DFT results

## 180° domain wall on the (010) plane of Pca2_1 Hf0.5Zr0.5O2, with the tetragonal pattern kept and the polar layers in register, cations ordered in planes that alternate along c, at -1% biaxial strain across the polar axis
LDA on r2SCAN+rVV10 geometries results
remark: not checked against measurements; may be far too low, as this method favours a form midway through the step
energy barrier for collective wall migration by one step (O remains in its cation tetrahedron): 8.6 mJ/m²